Calculated properties

Compound  Symmetry  Functional  Result
Mg6Zn2Ga  #71  r²SCAN  elastic tensor component C44 13.0 GPa; elastic tensor component C55 20.0 GPa; elastic tensor component C66 28.4 GPa
C18H20B2F6MnN12Sb  #2  HSE  calculated energy band gap 3.53 eV